1. vaterite CaCO3 (space group C2/c, No. 15): DFT (r2SCAN) calculated energy gap 5.8 eV